Q: What does r²SCAN give for W substituting for Al at the Σ5 (310)[001] symmetric tilt grain boundary in L12 Al3Sc (0.95 solute atoms per nm²) (remark: not checked against measurements)?
A: The segregation energy from the same sort of site in bulk Al3Sc (negative if bound) (most stable site) is -1.50 eV.